Task: estimate the r2SCAN result for La2Pd4AgGe3 [P-4m2].
Answer: electrons per atom (filled shells, Ag 4d) 9.8, band centre from the Fermi level (filled shells, Ag 4d) -5.01 eV, electrons per atom (filled shells, Ge 4s) 1.4, band centre from the Fermi level (filled shells, Ge 4s) -8.82 eV, electrons per atom (filled shells, Ge 4p) 2.9 and band centre from the Fermi level (filled shells, Ge 4p) -2.96 eV

Q: What does r2SCAN give for Pd3Pt2 [I4/mmm]?
A: The states at Fermi level with spin-orbit coupling is 1.75 per eV per atom.

Task: estimate the r2SCAN+U result for Al1 Ca2 O5 V1 [Cm, #8].
Answer: field gradient Vzz (V) -5.28 ×10²¹ V/m², field gradient's asymmetry (V) 0.76, quadrupole coupling size (V) 6.64 MHz and highest NQR line (V) 1.33 MHz

Task: estimate the r2SCAN+rVV10 result for Bi1 Sb1 Sr2 Zn1 [Cmc21, #36].
Answer: electron mass (along c) 0.12 m_e, electron mass (along b) 0.13 m_e and electron mass (along a) 0.14 m_e

Q: What does r2SCAN give for Mg1 O1 Sc2 Ti1 [P4/mmm, #123]?
A: The mean Bader basin volume (Sc) is 15.3 Å³, the mean Bader basin volume (Mg) is 7.9 Å³, the mean Bader basin volume (Ti) is 29.2 Å³ and the mean Bader basin volume (O) is 12.0 Å³.

Task: estimate the r2SCAN result for Au4 Si2 Sn2 Y3 [Immm, #71].
Answer: mean Bader charge (Y) 1.73 e, mean Bader charge (Au) -1.15 e, mean Bader charge (Sn) 0.12 e and mean Bader charge (Si) -0.41 e

Task: estimate the r2SCAN result for Li5 O4 Y1 [P2/m, #10].
Answer: electron mass (along b) 0.48 m_e, electron mass (at 4° from [10−1]) 1.8 m_e and electron mass (at 6° from [101]) 3.5 m_e

Q: What does r2SCAN give for Y3AuO6 [P-1]?
A: The electron mass (at 7° from b) is 1.1 m_e, the electron mass (at 13° from a) is 3.5 m_e and the electron mass (at 13° from the normal to the ab plane) is 10 m_e.